DFT results

1. amorphous multicomponent oxide with In, Ga and Zn cations in a mole ratio of 4:2:3, O atom (bonded to 3 In and 1 Zn at 2.12 to 2.23 Å), pristine structure from quench run 1: LAK on r2SCAN geometries (remark: such values missed their lab check; a learned potential made the glass; the sign means little, as η is near 1) ¹⁷O QCC (C_Q) -2.04 MHz
2. gas-phase reaction cyclo[CH(CH3)CH2CH2CH2CH2] → cyclo[C(CH3)CH2CH2CH2CH] + H2: r2SCAN-D4//PBE0-D3(BJ) (remark: not checked against measurements) reaction enthalpy at 298 K 103.6 kJ/mol